Task: estimate the PBEsol result for NaLi3PtO4 (P1) (Cm order with 38% unlike pairs).
Answer: total energy with respect to the Cm configuration with 58% unlike-atom pairs 80.91 meV/atom